Computed values

crystal	symmetry	theory	remark	Schottky barrier for electrons against GaN(10−10) by r2SCAN with HSE06's edges [eV]	Schottky barrier for holes against GaN(10−10) by r2SCAN with HSE06's edges [eV]
Er2MgGa2	P4/mbm	r2SCAN with HSE06's edges	4f levels left out	1.40	1.80